Calculated properties

[DD-RSH-CAM] GaAl₃P₄ (P-43m), Pd replacing Al (PdAl), chemically ordered alloy: closest palladium–phosphorus distance, charge state -2 = 2.38 angstrom, off-centre displacement of the Pd atom at charge -2 = 0.01 angstrom